[DFT-LDA] boron monoselenide (BSe) (space group P63/mmc, #194): polycrystalline longitudinal elastic wave velocity v_l = 6.351 km s⁻¹, transverse elastic wave velocity in the polycrystal = 3.939 km s⁻¹, Debye characteristic temperature from elastic data = 544.3 K
[PET-OMat-S (machine-learned potential)] Ti2CoMg (space group F-43m): polycrystalline longitudinal elastic wave velocity v_l = 5.299 km s⁻¹, transverse elastic wave velocity in the polycrystal = 2.290 km s⁻¹, Debye characteristic temperature from elastic data = 310.1 K